Simulation summary

According to RPBE//rev-vdW-DF2, the reaction CNH2* → NH2* + C* on Mo(110) has an activation barrier from the adsorbed reactant of 1.08 eV.
At the r2SCAN+rVV10//rev-vdW-DF2 level, the bond scission of adsorbed SiCl2(CH3)2 that gives SiCl(CH3)2* and Cl* on ruthenium (0001) (remark: the same calculation in rev-vdW-DF2 missed its lab check) shows an activation barrier from the adsorbed reactant of 0.68 eV and an energy of the transition state relative to the gas-phase reactant of -0.24 eV.